Computed values

At the PET-MAD-S 1.6+D3(BJ) (machine-learned potential) level, rhombohedral Sb₂Te₃ (R3̄m) (+2.25% shear strain between [1-100] and [0001]) shows an energy relative to the unstrained cell of 1.012 meV/atom and a shear stress of 0.424 GPa.
According to PET-OMat-S (machine-learned potential), Ce₂Pt₄Sn₃Zn (P4̄m2) (-2.25% biaxial strain in the (110) plane, other dimensions held) has an energy relative to the unstrained cell of 15.62 meV/atom and a mean in-plane stress, positive in tension of -5.315 GPa.